Computed values

[HSE06 hybrid DFT] monoclinic LuLiSe₂ (No. 10): magnetic moment = 0.00 μB per atom
[r2SCAN+U] cubic Mn₂Pr₂O₇ (No. 227) (remark: 4f moments left out): magnetic moment = 0.55 μB per atom
[r2SCAN+rVV10] half-Heusler BiPdLu: magnetic moment = 0.00 μB per atom
[GGA-PBEsol] orthorhombic Cu₂NaP (No. 63): magnetic moment = 0.00 μB per atom